Simulation summary

In₃Al₂N₃As₂ (space group Cm, no. 8), neutral In monovacancy (VIn) (site 2 of 3), periodic cell with 30 atoms / r2SCAN / DOS within ~0.4 eV of EF 0.284 states/eV per atom